Calculated properties

O1-nickel dioxide (P-3m1, #164) | OFR2 | calculated maximum gap around the Fermi energy 1.112 eV | calculated E_LUMO − E_HOMO 1.112 eV